L12 SnNi3 in Pm-3m, structure optimized with r2SCAN
functional: PBEsol + Boltzmann transport with a constant relaxation time
remark: the same calculation in r2SCAN missed its lab check on Hall coefficients for a constant mean free path; the mean Hall coefficient's sign depends on the scattering that is assumed
ordinary low-field Hall coefficient R_H at 295 K (negative for electrons): -7.57 ×10⁻¹⁰ m³/C